Simulation summary

crystal  system  method  theoretical largest energy gap near the Fermi level [eV]  theoretical energy gap between occupied and unoccupied states [eV]
luzonite-type In₀.₂₅Ga₀.₇₅P  Si_P, Si doping level: 25%  DFT (PBE)  0.584  0.000